D024 Pt3Ti in No. 194, sodium substituting for titanium (site 2 of 2), substitution level 1/8 | DFT-HSE06 | substitution energy 3.0 eV
cubic Laves phase Co2La | DFT-HSE06 | calculated band gap 0.0 eV